Calculated properties

GGA-PBEsol gives InGaAl2Sb4 (space group Cm) a bulk modulus of 50 GPa.
HSE06 hybrid DFT gives Pb7Sn3 (space group C2/m) (-2% biaxial strain in the (001) plane) (remark: doubtful) a strain energy per atom of 5.010 meV/atom.
DD-r2SCANH predicts that Sc2AlF9 (space group P-3m1) (biaxially strained by -0.8% in the (0001) plane) has a theoretical Eg of 13.46 eV.
HSE06 hybrid DFT gives ordered Ta0.5Nb0.5As0.5P0.5 (space group Imm2) (remark: doubtful: it includes the strain energy of another functional's geometry) a formation energy of -0.97 eV/atom.